DFT results

HSE06 on r2SCAN geometries run on melt-quenched amorphous InGaZnO4 (quench rate 3 K/ps), O atom (bonded to 2 Ga and 1 Zn; 3.11 Å from the defect) at an O vacancy (charge 0; the missing O was bonded to 1 Ga and 3 Zn; nearest metals Ga at 1.6 Å, Zn at 1.8 Å, Zn at 1.8 Å, Zn at 3.1 Å and Ga at 3.4 Å) (remark: such values missed their lab check; a learned potential made the glass; the sign means little, as η is near 1) finished: quadrupole coupling C_Q of ¹⁷O = 5.34 MHz